Calculated properties

ordered Cd0.5Zn0.5S0.25Te0.75 [Cm, #8], using the Mg2Zn2STe3 cell parameters by PBE0@PBE → calculated band gap 2.1 eV
SnAuLi2 [F-43m, #216], (111) in-plane biaxial strain of -2.4% by revTPSS → calculated band gap 0.0 eV